DFT-r2SCAN predicts that the sulfur interstitial (Sᵢ) in Ni₃Si [Pm-3m] (ground-state configuration, S adjacent to 6 Ni and 2 Si, S₂ gas as the S reservoir) (remark: not checked against measurements; the small cell strains the interstitial, raising its energy) has an E_sol (no ZPE) of 3.61 eV and a solution energy E_sol including zero-point energy of 3.65 eV.
HSE06 on r2SCAN geometries gives an extra Sn atom in amorphous SiO₂ with one OH group per six Si (charge 0 e, most stable site in each amorphous cell, cell-averaged) (remark: not checked against measurements; the glass is a bond-switching model) a formation energy with μ_Sn set to the energy of an isolated Sn atom of -1.80 eV.